Calculations on TiAu12 in Im-3 with r2SCAN yield a formation energy from the elements of -0.1 eV atom⁻¹.

With the study of a defect (r²SCAN, against HSE06's band edges), we obtain for a H interstitial defect in Zn2SnSiAs4 in I-4 a ΔEf of the defect at midgap under optimal growth conditions for its formation of 1.76 eV.

Calculations on NiRh2O4 in Fd-3m with r²SCAN+U yield a formation energy from the elements of -1.0 eV atom⁻¹.

Calculations on Ir5Ge3 in I4/mcm with r2SCAN yield a net magnetic moment μ of 0.0 μB/atom.

Calculations on HgCdIn6Ge6Sb2O28 in P1 with HSE06 yield a computed band gap of 2.8 eV.

Calculations on hafnium pyrovanadate (HfV2O7) in P6_3/mmc with HSE06 yield a computed min. direct gap of 4.05 eV.

With r2SCAN, we obtain for a (21-34)-oriented surface of Mg13Al2O16 in R-3m a surface energy γ of 1.8 J/m2.

Calculations on RbScTe2 in P6_3/mmc with r²SCAN+rVV10 yield a formation energy from the elements of -1.5 eV atom⁻¹.

Calculations on ScHfN2 in P4/mmm with PBEsol yield a bulk elastic modulus of 253 GPa.

With r2SCAN, we obtain for Ga8Al7Ge2SiAs14 in Cm a volume of 23 Å³ per atom.

Calculations on ScTl2B in R-3m (non-spin-polarized) with r2SCAN yield a formation energy from the elements of -0.3 eV atom⁻¹.

Calculations on BaPb2As2 in R-3m with vdW-DF3-opt2 yield a layer exfoliation energy of 26.9 meV Å⁻², a monolayer ionization potential of 3.98 eV, a net sheet magnetisation of a free-standing layer of 0 μB per nm², a computed minimum vertical gap of the isolated monolayer minus its band gap of 0.00 eV and a computed band gap increase from bulk to freestanding monolayer of 0.55 eV.